Formula, Space group, System, Theory, Remark, Result
O6PoPtSr, "P312, trigonal", "neutral oxygen vacancy defect, 27-atom host supercell, chemical potentials taken from the elemental phases", BEEF-vdW, -, defect formation energy 1.98 eV
AgAs4Cu3O4Th4, "I-42m, tetragonal", -, MACE-MPA-0 (machine-learned potential), -, B_0 127 GPa
lead cadmium sulfide (Pb2CdS3), "Immm, orthorhombic", "neutral cadmium vacancy defect, 30-site supercell", r2SCAN, -, average displacement of first-nearest-neighbor atoms away from the defect site 0.214 angstrom; displacement d_max of the most displaced host atom 0.225 angstrom
S2Sc3Te2(110) slab, "C2/m, monoclinic", 10.7 Å thick, r²SCAN+SOC, -, WF 4.27 eV
Th-Pt-Al compound ThPtAl, "P-62m, hexagonal", "(10-10) face, 12.5 Å thick", HSE06, -, computed electronic band gap 0.00 eV
strontium copper fluoride (SrCuF4), "I4/mcm, tetragonal", -, PBEsol, -, maximum local spin moment 0.709 μ_B
Ca5Zn4Ga, P4/mmm, "(110) surface, 10.2 Å film", N12, -, WF 2.78 eV
Pt-Pd compound Pt5Pd, "P4/mmm, tetragonal", "neutral platinum vacancy defect (site 3 of 3), 24-site supercell", HSE06, -, density of states within about 0.4 eV of the Fermi energy 1.121 states/eV per atom
Sr3Au4Al2, C2/m, "Pt substituting for Au (3-fold site), 1 in 12", r2SCAN, -, unit cell dimension a 11.77 angstrom; unit-cell parameter b 4.526 angstrom; unit cell dimension c 9.057 angstrom; average nearest-neighbor distance at the 3-coordinate dopant site 2.493 angstrom; atomic volume change ΔΩ/Ω_0 -0.714 %
B2 CuPd, -, "substitutional sodium on the palladium site, sublattice concentration 1/16", HSE06, "doubtful: the average over energy may be far from the value at the Fermi level itself, and can even change the other way", density of states within about 0.4 eV of the Fermi energy 0.221 states/eV per atom
cadmium mercury zinc sulfide (Cd2Hg2ZnS5), "I-4m2, tetragonal", -, SevenNet-l3i5+D3(BJ) (machine-learned potential), -, elastic modulus C44 19.92 GPa; ν_VRH 0.392; longitudinal wave speed c_L in a polycrystal 3.676 km/s; v_t (polycrystal) 1.551 km/s; Debye temperature Θ_D from the average sound velocity 180.3 K
Cl2N2O4PdRb2, "Cmce, orthorhombic", -, HSE06, -, computed max. energy gap near E_F 3.605 eV; computed HOMO-LUMO energy gap ΔE_HL 3.605 eV
CHf2Sb(11-20) slab, "R-3m, rhombohedral", 10.1 Å thick, rev-vdW-DF2, -, density of states within about 0.2 eV of the Fermi energy 0.547 states/eV per atom
magnesium zirconium nitride (MgZrN2), -, "thin (001)-oriented layer, thickness ≈ 11 Å, indexed as {11-20} in the underlying hexagonal cell, Cd substituted for the outermost Mg", HSEsol, -, CBM depth below vacuum 2.16 eV
Sr-Pd-Al compound SrPd2Al, "R-3m, rhombohedral", "substitutional barium on the strontium site, sublattice concentration 1/8", r2SCAN, -, energy of substitution 0.17 eV
Co-Pt-Ni compound Co2PtNi6, "C2/m, monoclinic", -, PBEsol, -, density of states within about 0.4 eV of the Fermi energy 1.308 states/eV per atom; spin polarization near E_F -63.37 %; maximum local spin moment 1.776 μ_B
ordered MgSe0.5S2.5, "C2/c, monoclinic", -, r2SCAN, -, formation enthalpy -0.57 eV/atom
LaSe2, P21/c, "Bi substituting for Se (next to 1 Se), 1 in 16", HSE06, doubtful, total spin magnetic moment of the cell 0.500 μ_B; maximum local spin moment 0.120 μ_B
Al3AsInP3, "C2, monoclinic", "neutral aluminum vacancy defect (next to 1 As and 3 P), 48-atom host supercell, chemical potentials taken from the elemental phases", r2SCAN, -, defect formation energy 3.86 eV
Gd2S3, Pnma, "(001) surface, 15.1 Å film", PBEsol, -, ionization energy 4.45 eV
magnesium lanthanum molybdenum oxide (MgLa2MoO6), "R-3, rhombohedral", -, r²SCAN+D3(BJ)-ATM, -, density of states within about 0.4 eV of the Fermi energy 0.306 states/eV per atom; spin polarization near E_F 100 %; maximum local spin moment 1.207 μ_B
Hf4SSe9Zr, "P3m1, trigonal", "neutral antisite zirconium on the hafnium sublattice (site 2 of 4), 45-atom host supercell, chemical potentials taken from the elemental phases", r²SCAN+D3(BJ)-ATM, doubtful: it includes the strain energy of another functional's geometry, defect formation energy -0.07 eV
hafnium cobalt nitride (Hf2CoN2), "I4/mmm, tetragonal", -, PBEsol, -, minimum optical phonon frequency ω_min at the Γ point (imaginary modes negative) 128.0 cm^-1
Mg-Y-Pt compound Mg4YPt2, "P42/mnm, tetragonal", -, PBEsol, -, density of states within about 0.4 eV of the Fermi energy 0.531 states/eV per atom
Ir4CoRu4, Imm2, -, r2SCAN, doubtful: it includes the strain energy of another functional's geometry, mixing enthalpy with respect to I4/mmm Ir4Co5 and I4/mmm Ir4Ru5 48.07 meV/atom
Ru-Rh-Al compound Ru2RhAl3, "P-3m1, trigonal", "(10-10) face, 10.9 Å thick", mBEEF, -, WF 4.55 eV
Ge2Pd6Sb(10-10) slab, "P-62m, hexagonal", 12.3 Å thick, optB88-vdW, doubtful: it includes the strain energy of another functional's geometry, specific surface energy 1.42 J m-2
copper tin antimonide (CuSnSb), "F-43m, cubic", "(110) face, 4.6 Å thick", r2SCAN, -, specific surface energy 0.41 J m-2
GeMg6O8, "Fm-3m, cubic", -, MACE-MPA-0 (machine-learned potential), -, formation enthalpy -2.65 eV/atom
Sc3CoAg2, Cmmm, "(010) surface, 20.5 Å film", HSE12s, -, computed electronic band gap 0.00 eV
As4GaIn4P, "Cm, monoclinic", -, r²SCANh+SOC, -, computed max. energy gap near E_F 0.774 eV; computed HOMO-LUMO energy gap ΔE_HL 0.774 eV
As3Ga2In6N5, "P3m1, trigonal", "neutral indium vacancy defect (site 3 of 6), 48-site supercell", r²SCAN+D3(BJ), -, density of states within about 0.4 eV of the Fermi energy 0.225 states/eV per atom